Ga4AlP5 [Imm2]
functional: GGA-PBEsol
remark: doubtful: it includes the strain energy of another functional's geometry
formation energy: -0.42 eV per atom

Al$_{8}$As$_{7}$Bi [Pmm2], neutral missing Al atom (site 3 of 6), supercell of 32 atoms
functional: GGA-PBEsol
remark: doubtful
net spin moment of the cell: 0.178 μB
largest spin moment on one atom: 0.018 μB

TiSnSe$_{4}$ [P2/m]
functional: PBE+D3(BJ)
density of states within about 0.4 eV of the Fermi level: 0.351 states/eV per atom

tetragonal WSi$_{2}$, vanadium atom occupying a W lattice site, biaxial ε$_{∥}$ = -2.4% on (001), doping level 1/9
functional: PET-OMAD-S (machine-learned potential)
substitution energy: -0.46 eV